Simulation summary

Al1 Os1 (Pm-3m), Al-site Pd by PBEsol on r2SCAN geometries (remark: not checked against measurements) => dissolution energy of Pd with elemental bulk Pd and Al as reference states 1.96 eV
Si(100)-(2×1), with one H on each dimer atom, etch step (*Si)2(*SiH)SiH + H2O2(g) → (*Si)(*SiH)SiH(OH) + *Si(OH) (H2O2 breaking the Si-Si back bond; doped with P; P in place of a subsurface Si, two bonds from the site), 1.18 nm² cell by HSE06-D3(BJ)//r2SCAN+rVV10 (remark: not checked against measurements; a state is metallic, and so sensitive to the k-mesh; for very heavy doping, and the dopant's effect is uncertain by about 0.1 eV; its electronic state is in doubt) => relative energy of the product (separated reactants = 0) -3.91 eV
Ta(NH)I3* dissociation to TaNI3* + H* over ε-TaN(10-11) with N termination by harmonic transition-state theory on RPBE//rev-vdW-DF2 (remark: further bonds break past the saddle) => log10 of the backward rate constant in site⁻¹ s⁻¹ at 300 °C and unit coverages -11.9
dimerized (100) face of Si0.5Ge0.5, each dimer carrying OH on its silicon atom and H on its germanium atom, with the OH groups zigzagging from side to side along the row, surface Ge atom (bonded to H, Si and Ge, and to Ru of the adsorbate; 1.4 Å below the adsorbate-free surface's top heavy atom) beside reacted RuO4 (split into O2Ru (on Ge and Si), O (on Si) and O (on Ge and Si)), adsorbed at a surface density of 0.82 × 10¹⁴ per cm² by PBEsol ΔSCF on r2SCAN+rVV10 geometries (remark: its lab check passed, but had no case like this; one random arrangement of the alloy; a 3p hole stands in for the 3d one; other products may be lower) => BE(Ge 3d5/2) relative to E_vac of the surface prior to adsorption (single-line experimental calibration) 33.46 eV, XPS chemical shift of Ge 3d5/2 from the substrate component 0.09 eV